{"compound": "8H-SiC", "space_group": "P63mc", "system": "(11-20) surface", "method": "band alignment in G0W0 (on r2SCAN's bands)", "ionisation energy by G0W0 [eV]": 7.06, "experiment": "SiC (phase not stated): ionisation energy = 6.46 eV (p-type; sum of electron affinity and band gap)"}
{"compound": "Cd₄CrSe₁₆Zn₁₁", "space_group": "I222", "method": "r2SCAN", "density [g/cm³]": 5.32, "energy above competing phases [meV/atom]": 37, "cohesive energy [eV/atom]": 2.79}
{"compound": "BeLa₃S₇Sc", "space_group": "P6₃", "method": "r2SCAN", "volume [Å³ per atom]": 23}
{"compound": "BaClH", "space_group": "P4/nmm", "method": "HSE06", "calculated band gap [eV]": 4.5}
{"compound": "Ag₈In₃", "space_group": "P2₁/m", "system": "(105) surface plane", "method": "r2SCAN", "work function [eV]": 4.3}
{"compound": "Cd₃MgTe₄", "space_group": "Amm2", "method": "r2SCAN+rVV10", "density [g/cm³]": 5.28, "energy above competing phases [meV/atom]": 2, "cohesive energy [eV/atom]": 2.62}
{"compound": "GeLiSbTe₃", "space_group": "Cm", "method": "HSE06", "calculated band gap [eV]": 0.2}
{"compound": "Ni₃Se₈", "space_group": "R-3", "method": "PBEsol", "density [g/cm³]": 6.87, "energy above competing phases [meV/atom]": 33, "states at Fermi level [per eV per atom]": 0.49}
{"compound": "CsGdTe₃Zn", "space_group": "Cmcm", "method": "r2SCAN", "density [g/cm³]": 5.46, "energy above competing phases [meV/atom]": -21, "cohesive energy [eV/atom]": 3.47, "experiment": "density = 5.679 g/cm³ (orthorhombic, 153 K, calculated from X-ray cell)"}
{"compound": "BaBr₆Ca₂", "space_group": "P-31m", "system": "(10-11) surface plane", "method": "r2SCAN+rVV10", "remark": "about 0.7 eV more on a face of like energy", "semilocal electron affinity [eV]": 2.06, "semilocal ionisation energy [eV]": 7.42}
{"compound": "Sc₅Si₆", "space_group": "Cmmm", "method": "r2SCAN", "net moment [μB per atom]": 0.0}
{"compound": "weberite-type La₃O₇Ta", "method": "r2SCAN", "volume [Å³ per atom]": 15}
{"compound": "La₃MgO", "space_group": "Pm-3m", "method": "r2SCAN", "net moment [μB per atom]": 0.0}
{"compound": "Sc2BiSe", "space_group": "P-6m2", "method": "r2SCAN+rVV10", "calculated band gap [eV]": 0.0}
{"compound": "Be₁₆Ge₈P₃₁SbSi₈", "space_group": "P1", "method": "r2SCANh", "volume [Å³ per atom]": 17}
{"compound": "Mg₄N₄Zr", "space_group": "P-1", "system": "F interstitial", "method": "r2SCAN", "remark": "with the framework broken", "binding energy of one added F atom [eV]": 5.00}
{"compound": "Li2NiSn3O8", "space_group": "P4332", "method": "r2SCAN", "calculated band gap [eV]": 2.2}
{"compound": "AsLiO₄Zn", "space_group": "I-4", "method": "r2SCAN+rVV10", "depth of the self-trapped hole's level [eV]": 2.02, "hole self-trapping energy [eV]": 0.67}
{"compound": "BaMg6Ga2", "space_group": "P4/mmm", "system": "(112) surface", "method": "r2SCAN", "remark": "on (112), next to Ba and Mg", "barrier to splitting gaseous H2 in r2SCAN [eV]": 0.27, "barrier to splitting adsorbed H2 in r2SCAN [eV]": 0.34, "transition-state energy for splitting H2 in r2SCAN [eV]": 0.27}
{"compound": "Nb6PtCu", "space_group": "Pm-3", "method": "PBEsol", "volume [Å³ per atom]": 17}
{"compound": "Ni2Si", "space_group": "Pnma", "system": "interstitial C", "method": "r2SCAN", "binding energy of one added C atom [eV]": -2.84, "volume that one added C atom takes up [Å³]": 8.9, "change of the cell's net moment with one C atom added [μB]": 0.00}
{"compound": "AuCu3-type LaPd₃", "system": "(111) surface plane", "method": "r2SCAN", "work function [eV]": 3.5}
{"compound": "Ag₃LiO₃₂Ta₁₂", "space_group": "P222", "method": "HSE06", "calculated band gap with spin-orbit coupling [eV]": 3.73, "density [g/cm³]": 9.46, "energy above competing phases [meV/atom]": 30}
{"compound": "CdO₆Pb₂Te", "space_group": "C2/c", "method": "r2SCAN", "net moment [μB per atom]": 0.0}